Simulation summary

compound	case	method	remark	(+2/+1) charge transition level above the VBM of monolayer WS₂ [eV]
near-interface V_O, amorphous HfO₂ on 1L WS₂	within non-crystalline HfO₂, 1.1 Å from interface no. 1	HISS	one site in one model; one charge is only metastable; the defect moves or rebonds away from this site; a lower structure may be missing; the same calculation in HSE06 missed its lab check	3.65